First-principles data

## PbMgS$_2$ (R$\bar{3}$m, rhombohedral)
r2SCAN results
ΔH$_f$: -1.10 eV per atom

## Ti$_6$FeSn$_2$ (P$\bar{6}$2m, hexagonal)
r2SCAN results
ΔH$_f$: -0.28 eV per atom

## Sr2CdReO6 (C2/m)
r2SCAN results
ΔH$_f$: -2.32 eV per atom

## Na2CaHfSe4 (P2/m)
r2SCAN results
ΔH$_f$: -1.70 eV per atom

## Y$_3$Ni$_2$IrIn$_3$ (P$\bar{6}$2m, hexagonal)
r2SCAN results
ΔH$_f$: -0.59 eV per atom

## KNaPbF$_6$ (P$\bar{3}$1c, trigonal)
r2SCAN results
ΔH$_f$: -2.59 eV per atom

## NbPd4Al5 (P4/mmm)
r2SCAN results
ΔH$_f$: -0.79 eV per atom

## Y$_2$FeRh$_4$B$_4$ (Fmmm, orthorhombic)
r2SCAN results
ΔH$_f$: -0.68 eV per atom

## La2Ni4AlSi3 (P-4m2)
r2SCAN results
ΔH$_f$: -0.74 eV per atom

## Sc$_4$CuAuC$_2$ (P$\bar{6}$m2, hexagonal)
r2SCAN results
ΔH$_f$: -0.52 eV per atom

## MgNb$_4$Rh$_5$ (P4/mmm, tetragonal)
r2SCAN results
ΔH$_f$: -0.46 eV per atom

## BaAu$_2$Sn$_2$ (P4/nmm, tetragonal)
r2SCAN results
ΔH$_f$: -0.64 eV per atom

## Fe$_4$PdAl$_5$ (P4/mmm, tetragonal)
r2SCAN results
ΔH$_f$: -0.34 eV per atom

## Sc$_2$InIO$_8$ (Cmmm, orthorhombic)
r2SCAN results
ΔH$_f$: -2.11 eV per atom

## TiNi4Rh (F-43m)
r2SCAN results
ΔH$_f$: -0.29 eV per atom

## AmS$_2$I$_2$ (P$\bar{1}$, triclinic)
r2SCAN+rVV10 results
ΔH$_f$: -1.01 eV per atom

## Y4Pd2Ag (R-3m)
r2SCAN results
ΔH$_f$: -0.54 eV per atom

## PbMn(SeO4)2 (R32)
r2SCAN+U results
ΔH$_f$: -1.16 eV per atom

## BaAuO$_2$ (C2/m, monoclinic)
r2SCAN results
ΔH$_f$: -1.63 eV per atom

## ordered BaTe0.25Se0.25S0.5 (P2/m)
r2SCAN+rVV10 results
ΔH$_f$: -2.32 eV per atom

## Pb$_5$Bi$_2$Se$_8$ (P$\bar{3}$m1, trigonal)
r2SCAN+rVV10 results
ΔH$_f$: -0.59 eV per atom

## GaBF4 (Pnma)
r2SCAN results
ΔH$_f$: -2.63 eV per atom

## Fe2CoNi9 (P4/mmm)
r2SCAN results
ΔH$_f$: -0.08 eV per atom

## Sr$_2$NiTeO$_6$ (P2$_1$/c, monoclinic)
r2SCAN+U results
ΔH$_f$: -2.23 eV per atom